First-principles data

Crystal & Symmetry & Case & Theory & V_Ir formation energy (RPA-corrected) [eV] \\
\hline
CsCl-type IrGa & Pm-3m & neutral Ir vacancy & r2SCAN with the RPA's correction & -0.20 \\